Calculated properties

decomposition of surface-bound CH3C(O)O to surface-bound CH2C(O)O and hydrogen adatom on Mo(111) by harmonic transition-state theory on optB88-vdW//rev-vdW-DF2 (remark: the same calculation in rev-vdW-DF2 missed its lab check on barriers) -> log10 of the forward rate constant in s⁻¹ at 200 °C 3.9, log10 of the forward rate constant in s⁻¹ at 300 °C 5.3, log10 of the forward rate constant in s⁻¹ at 400 °C 6.3, log10 of the backward rate constant in site⁻¹ s⁻¹ at 300 °C and unit coverages 2.4
Cu(acac)2 adsorbed on Al-terminated θ-CuAl2(001) precovered with 2.7 CH3CH(CH2)CH3 per nm², 1.83 nm² cell, acac: acetylacetonate by optB88-vdW//rev-vdW-DF2 (remark: the same calculation in rev-vdW-DF2 missed its lab check on clean surfaces; the surface itself rearranges; it may split as it lands; the search may have missed a lower arrangement of the layer) -> ΔE_ads (negative for stable adsorption) -4.44 eV
orthorhombic Hf0.5Zr0.5O2 between TiN(111) electrodes with 5.6 more O per nm², Ti atom (bonded to 3 N at 2.08 to 2.09 Å and 2 O at 2.17 to 2.29 Å; 3.5 Å from the defect's centre; in the electrode's outer plane that the polarization points towards) at F on O's site (2.0 Å into the orthorhombic Hf0.5Zr0.5O2 from the electrode's outer plane that the polarization points towards) in a stack by PBEsol ΔSCF on r²SCAN geometries (remark: atoms' shifts narrowly missed their lab check; one small model of the interface; the oxide has a head-to-head domain wall) -> ΔEB(Ti 2p) relative to the same atom in the defect-free system -0.24 eV, initial-state component of the Ti 2p CLS vs. the same atom in the defect-free cell -0.33 eV, core-hole screening contribution to the Ti 2p shift with respect to the same atom in the absence of the defect 0.09 eV
bixbyite indium(III) oxide in Ia-3, Al on the In site, indium site having 6 oxygen neighbours, mean distance 2.18 Å, excess of spin-up over spin-down worth 1 μB at charge +1 and 0 μB at charge 0, charge +1 relaxed to a metastable form by DD-r²SCAN (remark: the host itself traps this carrier about as well) -> (+1/0) donor level above the valence band 0.86 eV, (+1/0) donor level below the conduction band 2.66 eV
dissociation of adsorbed NH3 into adsorbed NH2 and H on Cl-precovered Rh(111) (7.0 Cl atoms per nm²), lateral cell area: 1.01 nm² by RPBE//rev-vdW-DF2 -> forward activation barrier from the adsorbed reactant 2.07 eV, activation energy of the reverse reaction from the separately adsorbed products 0.91 eV, ETS relative to the gas-phase reactant 1.54 eV, ΔEa,app (covered − clean), with gas-phase reference states 0.61 eV
the gas-phase dissociation ReO3Cl → ReO3 + Cl by B2GP-PLYP-D3(BJ)//ωB97X-D3(BJ) (remark: not checked against measurements) -> bond dissociation energy (BDE) at 0 K 4.36 eV
the reaction Mo(NH)(OH)Cl* → Mo(NH)(OH)* + Cl* on Mo/N-terminated β-Mo2N(001) by RPBE//rev-vdW-DF2 (remark: this method puts whole depositions too far uphill) -> energy change of the surface reaction, each species adsorbed on its own -0.21 eV
gaseous WF2Cl3⁻, triplet, anion of: trichlorodifluorotungsten by PBE0-D3(BJ)//ωB97X-D3(BJ) (remark: the singlet is spin-contaminated, so the true gap is probably about twice this) -> electronic energy difference (singlet minus triplet) 0.30 eV
cleavage of the BCl2–SiH3O bond in gas-phase BCl2(OSiH3) by B2GP-PLYP-D3(BJ)//ωB97X-D3(BJ) (remark: not checked against measurements) -> bond dissociation energy (BDE) at 0 K 6.42 eV
breaking of the Si-O bond in a cluster model of SiO2, SiF3-OSi(OH)2F, on reaction with HF in the aqueous phase, 3 extra explicit H2O, [etchant] = 1 M, associative pathway by PBE0-D3(BJ)/SMD//B3LYP-D4 (remark: this method missed its lab check; the change with temperature is unreliable) -> common logarithm of the transition-state theory (TST) rate per bond per second in 1 molar etchant at 80 °C 8.1
wz-AlN, (0001) film strained biaxially by -3%, single-domain switching through the nonpolar layered hexagonal structure by r²SCAN+rVV10 -> spontaneous polarisation along c, taken as half the switched charge 149.8 μC cm⁻², average anion displacement during polarization switching, measured against the cations 1.277 angstrom, path-averaged dynamical charge of the anion -2.90 e
a-SiO2 surface, OH coverage 4.1 nm⁻², etch step (*O)2Si(OH)2 + HF(g) + H2O(g) → (*O)2SiF(OH) + H2O(g) + H2O(g) (HF replacing OH, with H2O as the proton's relay), initial first coordination shell of one Si: four O neighbors at 1.60, 1.63, 1.64, 1.64 Å, in-plane cell area 1.45 nm² by ωB97M-V//r²SCAN+rVV10 with a CCSD(T) cluster correction (remark: r2SCAN+rVV10 missed its lab check on barriers; one patch of a glass that a learned potential made; one site of one small amorphous model; the surface is metastable, as it has a lower form) -> intrinsic activation energy (relative to the adsorbed reactant) 0.74 eV, transition-state energy relative to the separated reactants -0.49 eV, reverse barrier height referenced to the adsorbed products 0.58 eV, overall energy barrier, desorption included (largest energy rise from any state to any later state) 0.99 eV